Computed values

According to rev-vdW-DF2, an ordered monolayer of the phosphonic acid C11H23O3P (R-PO(OH)2 → RPO3H* + ½ H2, R = undec-10-enyl) on Co(0001) (clean surface) (3.81 molecules/nm², 1 per cell) (remark: not checked against measurements; uncertain by about 0.2 μB) has an adsorbate-induced shift in the spin moment of the FM slab of 0.0 μB per molecule.